First-principles data

Y2TiAs4F30 in #2 was studied in r²SCAN, where its proportion of the equilibrium particle surface occupied by the dominant facet type equals 79 %.
V5TiC3 in #12 was studied in r2SCAN+rVV10 (remark: 36% if the elements aren't told apart), where its proportion of the equilibrium particle surface occupied by the dominant facet type equals 18 %.
PrC12Br2 in #71 was studied in r2SCAN+rVV10 (remark: with most of the surface rearranged), where its proportion of the equilibrium particle surface occupied by the dominant facet type equals 87 %, its Wulff shape flatness equals 18.53, its elongation of the crystal's equilibrium form equals 1.26 and its degree of sphericity of the equilibrium crystal habit equals 0.29.
NiBaO2 in #63 was studied in r2SCAN+U, where its proportion of the equilibrium particle surface occupied by the dominant facet type equals 33 %, its Wulff shape flatness equals 1.09 and its degree of sphericity of the equilibrium crystal habit equals 0.88.
Within r2SCAN+rVV10, Zr2HfMg2Na in #187 (face: (0 0 1)) is found to have a proportion of the equilibrium particle surface occupied by the dominant facet type of 47 %, an elongation of the crystal's equilibrium form of 1, a degree of sphericity of the equilibrium crystal habit of 0.85 and a relative area of the {0001} form in the equilibrium morphology of 47 %.
Within r²SCAN, Co2Zr4As5 in #164 is found to have a proportion of the equilibrium particle surface occupied by the dominant facet type of 68 % and an elongation of the crystal's equilibrium form of 1.
Cu9Te in P4/nmm was studied in r²SCAN, where its proportion of the equilibrium particle surface occupied by the dominant facet type equals 89 % and its elongation of the crystal's equilibrium form equals 1.
Ta2Al3Gd4TlO16 in #9 was studied in r2SCAN+rVV10, where its proportion of the equilibrium particle surface occupied by the dominant facet type equals 67 %.